Calculated properties

Al2CdSe2Te2 (C2) by PW91 -> conduction-band effective mass 0.19 m0
TiZr2HfO8 (I-4) by PBE -> conduction-band effective mass 2.81 m0
AlGa6InN8 (Cm), -3% uniaxial strain along [100] by LAK -> conduction-band effective mass 0.21 m0
Al4AsSb3 (Cm), +1.5% biaxial strain in the (010) plane by RPBE -> conduction-band effective mass 0.11 m0
α-NaOH (Cmcm), +4.5% biaxial strain in the (001) plane by SCAN -> conduction-band effective mass 0.52 m0
In3GaSe3S (P3m1) by PBE+D3(BJ) -> conduction-band effective mass 0.10 m0
Pb2SSe (Pmm2) by PBE -> conduction-band effective mass 0.13 m0
Ta3NbO10 (Pm), at 15 GPa by PBE -> conduction-band effective mass 0.52 m0
In4S5Se (C2) by LDA (remark: doubtful: the gap is so narrow that the bands may be inverted) -> conduction-band effective mass 0.06 m0
HgNa4As2 (R-3m) by r2SCAN -> conduction-band effective mass 0.20 m0
thortveitite-type indium disilicate, +0.75% biaxial strain in the (100) plane by PBE+D3(BJ) -> conduction-band effective mass 0.34 m0
MgCdTe2 (P3m1) by PBEsol -> conduction-band effective mass 0.11 m0
anti-Ruddlesden–Popper Ba4As2O (I4/mmm), +2.4% biaxial strain in the (100) plane, other dimensions held by PBEsol -> conduction-band effective mass 0.21 m0
HScO2 (Pa-3), on the lattice of HInO2 by PBEsol (remark: doubtful) -> conduction-band effective mass 1.15 m0
MoW3O12 (I4mm), -2% biaxial strain in the (001) plane by PBEsol (remark: doubtful) -> conduction-band effective mass 0.23 m0
KAuS (Cmcm), -2.4% uniaxial strain along [001] by PBEsol -> conduction-band effective mass 0.42 m0
GeSi2N4 (P21/m) by LDA -> conduction-band effective mass 0.50 m0
InScN2 (Pmm2), -1.5% biaxial strain in the (001) plane by SCAN -> conduction-band effective mass 0.43 m0
WSnO5 (I4mm) by r2SCAN -> conduction-band effective mass 1.36 m0
ZrMg2O4 (Imma), +3% uniaxial strain along [010], other dimensions held by PBE (remark: doubtful) -> conduction-band effective mass 1.35 m0
TiSiO4 (titanium orthosilicate) (P-421m) by r2SCAN -> conduction-band effective mass 2.27 m0
HgCdSSe (P3m1) by r2SCAN (remark: doubtful: the gap is so narrow that the bands may be inverted) -> conduction-band effective mass 0.03 m0
ZrHfCa2O6 (P4/mmm) by PBEsol -> conduction-band effective mass 0.50 m0
MgGeO3 (magnesium metagermanate) (R32) by PBEsol -> conduction-band effective mass 0.30 m0
Ti2CaBaO6 (Amm2), on the lattice of BaSrTi2O6 by PBEsol -> conduction-band effective mass 0.70 m0
Al2LuLaO6 (I-42m) by r2SCAN -> conduction-band effective mass 0.69 m0
MoW2O9 (P-3m1), +2% biaxial strain in the (0001) plane by PBE (remark: doubtful: the gap is so narrow that the bands may be inverted) -> conduction-band effective mass 0.23 m0
Al7GaAs4Sb4 (Cm), -1.5% biaxial strain in the (100) plane by PBEsol -> conduction-band effective mass 0.14 m0
GaInSeTe (R3m) by r2SCAN -> conduction-band effective mass 0.10 m0
Pb4SSe2Te (Pm) by optB88-vdW -> conduction-band effective mass 0.29 m0
Ge2Sn3SiN8 (Pm) by r2SCAN -> conduction-band effective mass 0.21 m0
Ag2TiWO6 (R3) by PBEsol (remark: doubtful) -> conduction-band effective mass 1.36 m0